low-density a-InGaZnO4 model with ρ = 5.24 g·cm⁻³, O atom (bonded to 2 In and 2 Zn; 3.53 Å from the defect) at an O vacancy holding one H (charge +1; as H on metal; the missing O was bonded to 1 In, 1 Ga and 1 Zn; nearest metals In at 2.1 Å, Zn at 2.4 Å, Ga at 3.3 Å, In at 3.5 Å and Zn at 3.7 Å) by LAK on r2SCAN geometries (remark: such values missed their lab check; a learned potential made the glass; includes a lasting rearrangement of the glass) => quadrupole coupling C_Q of ¹⁷O -1.60 MHz
N on O's site in amorphous Ga-Zn oxide (Ga:Zn = 1:2), charge +1, as N bonded to an O, with O bonded to Zn at 1.97 Å, Zn at 2.24 Å, and N bonded to Zn at 1.91 Å, Ga at 1.93 Å, Zn at 2.01 Å by r2SCAN (remark: a learned potential made the glass; the holes would rather be in the valence band) => O-N bond length 1.534 Å, highest harmonic wavenumber of the defect's atoms, with the host held 740 cm-1, Bader charge of that O -0.85 e, Bader charge of that N -0.92 e
reaction Co(tmeda)Cl2* + Si* → Co(tmeda)Cl* + SiCl* on Si-terminated CoSi2(111), tmeda: tetramethylethylenediamine by optB88-vdW//rev-vdW-DF2 (remark: the same calculation in rev-vdW-DF2 missed its lab check; only an estimate, as no saddle converged) => activation barrier from the separately adsorbed reactants 0.23 eV
δ′-niobium nitride by RPBE//rev-vdW-DF2 (remark: not checked against measurements) => harmonic enthalpy of formation at 298 K (from solid Nb and N2 gas at 1 bar) -0.928 eV/atom
the reaction Al(CH3CH(CH3)O)(CH3)2* → Al(CH3)2* + CH3CH(CH3)O* on Al-terminated γ-TiAl(110) by rev-vdW-DF2 (remark: this method missed its lab check) => activation barrier from the adsorbed reactant 0.81 eV, energy of the transition state relative to the gas-phase reactant -1.09 eV
threefold-coordinated Si with two O and one Si neighbours and an unpaired dangling bond, near the SiO2/Si(001) interface (model 2), 0.9 Å into the amorphous SiO2 from interface 1, total charge 0, reaction: Si• + HCl → Si-Cl + H by HISS (remark: one path at one site in one model; a route with other bond changes is lower; not checked against measurements) => forward barrier 0.80 eV, reverse barrier 0.64 eV
gas-phase dissociative electron attachment e⁻ + GaEtCl → GaCl⁻ + C2H5 by r2SCAN-D4//ωB97X-D3(BJ) (remark: not checked against measurements) => thermochemical threshold energy at 0 K 0.36 eV
W [Im-3m], jump of one solute Ta atom into a neighboring W vacancy, 2.74 Å jump with fractional vector 0.5, 0.5, 0.5 by RPBE (remark: not checked against measurements) => energy barrier 1.53 eV
amorphous Al2O3 with 7.2 OH per nm², carrying the product of MoF6 → MoF5* + F* (with one of the surface's O pulled off it and onto the Mo in the product's settled form, so that the unit has no bond to the surface), reaction MoOF5* + H2 → MoHOF4* + HF, 1.11 nm² cell, gas at 10 Pa by transition-state theory on r2SCAN+rVV10 (remark: not checked against measurements; one patch of a glass that a learned potential made; the precursor's own reaction is doubtful; the slab has a lower form) => log10 of the net rate per site in s⁻¹, ignoring competing reactions (150 °C) -16.3, log10 of the net rate per site in s⁻¹, ignoring competing reactions (250 °C) -12.7, log10 of the net rate per site in s⁻¹, ignoring competing reactions (350 °C) -10.3, log10 of the net rate per site in s⁻¹, ignoring competing reactions (450 °C) -8.5
the gas-phase reaction Ru(cyclo[CHCHCHCHN])(EtCp) + Si(NH2)4 → Ru(EtCp)(NH2) + Si(NH2)3(cyclo[NCHCHCHCH]), second reactant: a molecular model of an amino group; surface modeled: silicon nitride by ωB97X-D3(BJ) => reaction entropy at 298 K and 1 bar 37.2 J/(mol K), zero-point contribution to the reaction enthalpy -3.9 kJ/mol
N at the Σ11 (113)[1-10] symmetric tilt grain boundary in bcc Mo, interstitial, 3.04 solute atoms per nm² by r2SCAN + Landauer transport (remark: this method missed its lab check on pure metals' clean boundaries; may not be converged) => specific resistance added to the clean boundary's 0.074 fΩ m², specific resistance 0.931 fΩ m², mean electron reflection probability 53.2 %, Landauer conductance per area 0.5711 ×10¹⁵ S/m²
wurtzite GaN [P63mc], N on Ga's site, net spin 0 μB at charge +2 and 1 μB at charge +1, in a metastable form at charge +1 by HISS (remark: a lower electronic state was found; such barriers missed their lab check, and real ones can be far lower) => classical capture barrier from the configuration-coordinate curves (electron capture at charge +2) 1.16 eV, Marcus capture barrier (electron capture at charge +2) 0.73 eV, classical capture barrier from the configuration-coordinate curves (hole capture at charge +1) 0.03 eV, Marcus capture barrier (hole capture at charge +1) 0.02 eV
gas-phase dissociation Cu(allyl)2⁻ (rearranged) → Cu(allyl) + allyl⁻ by ωB97M-V//ωB97X-D3(BJ) (remark: not checked against measurements) => dissociation energy at 0 K 2.88 eV
dimer-reconstructed Si(100)-(2×1) surface with each dimer atom capped by one H, etch step (*Ge)(*Si)(*SiH)SiF + HF(g) → (*Ge)(*SiH)SiF2 + *SiH (HF breaking the Si-Si back bond; Ge in place of one of the site's Si neighbours), 1.18 nm² cell by r2SCAN+rVV10 (remark: this method missed its lab check on barriers) => activation barrier (from the adsorbed state) 1.56 eV, transition-state energy (relative to the separated reactants) 1.18 eV, reverse barrier 2.08 eV
self-trapped-hole peroxide state (q = +2) in a-In-Ga-Zn-O with In:Ga:Zn = 3:1:2, on atoms within a few Å of an O site at the top of the valence band, originally bonded to Zn at 1.97 Å, Zn at 1.99 Å, In at 2.09 Å, Zn at 2.17 Å by HSE06 (remark: a learned potential made the glass; not checked against measurements, and a related check on crystals missed; one site in one model) => transition level below conduction band (+2/0) 1.51 eV, transition level above valence band (+2/0) 0.80 eV
180° domain wall on the (11-20) plane in wurtzite Ga0.500Sc0.500N, the armchair inversion boundary, one random arrangement of 240 sites by HSE06 on r2SCAN+rVV10 geometries (remark: not checked against measurements) => wall energy 175 mJ/m², mean barrier for the wall to move one step, held flat 104 mJ/m²